Calculations on In on Al's site in alpha-Al2O3 (R-3c) (charge -2, In relaxed off the site, no free-carrier scattering, 1e20 defects/cm³, averaged over directions) with HSE06 (partly with r2SCAN force constants) + T-matrix and Boltzmann transport (remark: the same calculation in r2SCAN missed its lab check on dopants that give free carriers; the defect's scattering is probably a little low; may not be converged in the phonon mesh) yield a k_L (T = 300 K, boundary scattering length 20 nm) of 9.59 W/(m K), a k_L (T = 300 K, boundary scattering length 100 nm) of 14.1 W/(m K) and a k_L (T = 300 K, boundary scattering length 1000 nm) of 19.8 W/(m K).
With RPBE on r2SCAN+rVV10 geometries, we obtain for single Ga atom on freestanding 1T-TiS2 monolayer with one S vacancy in the top S layer (remark: not checked against measurements) a permeation barrier through the sheet from the upper side, relative to the adsorption site where the atom lands of 2.38 eV and a through-sheet diffusion barrier from below, starting at the landing site of 2.37 eV.
Calculations on niobium(IV) iodide (No. 36) with rev-vdW-DF2 yield a V/N of 36 Å³/atom.
Calculations on a gain peak (mostly the bend of OH bonded to Si) in the infrared difference spectrum (after less before, reacting groups only, field normal to the surface, 20 cm-1 line width) of the step O-SiH2I* + H2O → O-SiH2(OH)* + HI (earlier: SiH2I2 binds at O-H and loses I as HI) on Q³ α-cristobalite SiO2(101) surface (4.9 SiOH nm⁻²) (1.6 nm² cell) with r2SCAN+rVV10 (remark: such values missed their lab check in r2SCAN+rVV10; the product may have lower forms) yield a ν̃_harm of 1112 cm⁻¹.
With optB88-vdW//r2SCAN+rVV10, we obtain for the reaction Ru(PhEt)(Et-chd) → C16H21Ru* + H* (by C-H scission; Ru(PhEt)(Et-chd) = (1-ethyl-1,4-cyclohexadiene)(ethylbenzene)ruthenium) on clean (110) facet of W (1.13 nm² cell) (remark: r2SCAN+rVV10 missed its lab check on barriers; crowded by its periodic images; the adsorbed molecule has a nearly broken bond) an activation energy from the adsorbed state of 0.23 eV.
With HSE06 + transition-state theory with a kT/h prefactor, we obtain for regular Ga-O bond near the a-HfO2/a-InGa3Zn2O8 interface (1.6 Å into the amorphous InGa3Zn2O8 from interface 2, total charge 0, reaction: among the atoms of Ga-O + H2, a step that breaks Ga-O, In-O, In-O, Hf-O, Hf-H and H-H and forms In-H, O-Hf and O-H) (remark: one path at one site in one model; a more direct path may be much lower; the products have a lower arrangement; not checked against measurements) a log10 of the reverse-reaction rate per second with zero-point vibrational energy correction, 125 °C of 10.9 and a log10 of the reverse-reaction rate per second with zero-point vibrational energy correction, 400 °C of 11.9.
Calculations on Al-doped Ge (Fd-3m, 2.0×10²⁰ cm⁻³, 0.463 at.% substitutional Al) (periodic array of neutral dopants, at the undoped r2SCAN lattice, no spin-orbit coupling, conduction band edge taken at L) with TASK on r2SCAN geometries (remark: not checked against measurements) yield an energy difference between the valence band edge and the Fermi level (E_v − E_F) of 0.167 eV and a Fermi level position below the conduction band minimum of 0.947 eV.
With rev-vdW-DF2, we obtain for (CH3)3CNH2 adsorbed on the Ru(0001) surface with 2.5 preadsorbed acetylacetonate ligands per nm² (1.59 nm² cell, acac: acetylacetonate) (remark: this method missed its lab check on clean surfaces; the clean surface's cell may differ in width) an adsorption energy relative to that on the clean surface (positive = destabilized) of 0.52 eV.
With r2SCAN + T-matrix and Boltzmann transport, we obtain for a La_{Ga} center in β-gallium sesquioxide (No. 12) (octahedral Ga site, neutral, 1e20 defects/cm³) (remark: this method missed its lab check) a mean phonon-defect scattering rate τ⁻¹ at 1.5 THz from the mass perturbation V_M alone of 0.54 ns⁻¹, a mean phonon-defect scattering rate τ⁻¹ at 2 THz from the mass perturbation V_M alone of 2.5 ns⁻¹, a mean phonon-defect scattering rate τ⁻¹ at 3 THz from the mass perturbation V_M alone of 27 ns⁻¹, a mean phonon-defect scattering rate τ⁻¹ at 4 THz from the mass perturbation V_M alone of 39 ns⁻¹ and a mean phonon-defect scattering rate τ⁻¹ at 6 THz from the mass perturbation V_M alone of 20 ns⁻¹.
Calculations on a 6-atom W cluster on TiN(111), with a full layer of O in the places of the next N, and H on one O in three (lowest form found, unreacted with the surface) with RPBE (remark: the same calculation in r2SCAN+rVV10 missed its lab check; a larger cell may hold a lower, longer shape; rests on an intact structure that is metastable against reacting with the surface; an idealized termination) yield a per-atom energy with the bulk metal as zero of 2.88 eV, a binding energy per atom relative to free atoms (positive = bound) of 4.78 eV, an energy cost of dividing into two surface-bound clusters with 4 and 2 atoms of 6.30 eV and an energy cost of dividing into two surface-bound clusters with 3 and 3 atoms of 6.55 eV.
Calculations on a 5-atom Rh cluster on monolayer 1T-SnS2 (lowest heaped or upright form) with r2SCAN+rVV10 yield a shortest Rh-Rh bond length in the cluster of 2.59 angstrom, a shortest bond length to surface S of 2.14 angstrom, a cluster net charge from Bader analysis of 0.61 e, a Σm_Hirshfeld over the cluster atoms (spin only) of 1.0 μB and a cluster adhesion energy referenced to the unrelaxed gas-phase cluster in its supported shape (positive means bound) of 10.83 eV.
Calculations on an O atom (bonded to 2 Ga and 1 Zn; 3.02 Å from the defect) at an O vacancy (charge 0; the missing O was bonded to 1 In, 2 Ga and 1 Zn; nearest metals In at 1.4 Å, Ga at 1.8 Å, Zn at 2.5 Å, Ga at 2.5 Å and Ga at 3.5 Å) in In-Ga-Zn oxide (amorphous, 1:2:1 metal atomic ratio) with HSE06 on r2SCAN geometries (remark: such values missed their lab check; a learned potential made the glass) yield a ¹⁷O C_Q of 4.74 MHz.
With PBEsol ΔSCF on r2SCAN+rVV10 geometries, we obtain for a Cl atom (bonded to Si) of intact adsorbed SiH2Cl2 on uncovered (110) face of molybdenum (coverage 0.89 per nm²) (remark: not checked against measurements; at best metastable, as a reacted form is lower) a Cl 2p3/2 binding energy shift relative to Cl bonded to Si in gas-phase SiH2Cl2 (work function of the adsorbate-free surface added) of -2.61 eV.
With LC-ωPBE-D3(BJ)/SMD//B3LYP-D4, we obtain for the aqueous cleavage of the Ge-Si bond of Ge(OSiH3)3-SiH3 (a cluster model of SiGe under its native oxide) by HF (3 further explicit waters, etchant at 1 mol/L, a second alternative to the lowest path found, associative path) (remark: this method missed its lab check; ωB97M-V's barriers for Ge and SiGe are far above those from measured etch rates) a Gibbs free energy of activation ΔG‡ at 25 °C for the greatest climb from the reactants or any previously reached minimum of 204.5 kJ mol⁻¹.
With r2SCAN with semicore states, we obtain for an O atom (bonded to 1 Ga and 2 Zn at 1.85 to 1.97 Å) in amorphous GaZnO_x (Ga/Zn = 1/1) (defect-free, quenched sample 2) (remark: such values missed their lab check; a learned potential made the glass) a ¹⁷O C_Q of 5.80 MHz.
With DFT-r2SCAN, we obtain for a Si_{C} center in 4H-carborundum (No. 186) (4H polytype, charge 0, C3v symmetry, local vibrational mode: the 2nd highest of 2, 2-fold degenerate, in a phonon gap) (remark: its lab check passed, but had no case like this) a Δω_harm (²⁸Si→³⁰Si at defect Si) of -10.0 cm⁻¹.